{"compound": "BiMnWO₆", "space_group": "Cc", "method": "r2SCAN+U", "hole effective mass along a direction 23° from [101̄] [m0]": 3.2, "hole effective mass along a direction 13° from [101] [m0]": 9.6, "hole effective mass along [010] [m0]": 14}
{"compound": "Sr5PbSe6", "space_group": "C2/m", "method": "r2SCAN+rVV10", "effective hole mass along a direction 2° from the a axis [m0]": 3.1, "hole effective mass along [010] [m0]": 3.6, "hole effective mass at 2 degrees from the direction perpendicular to the ab plane [m0]": 4.4}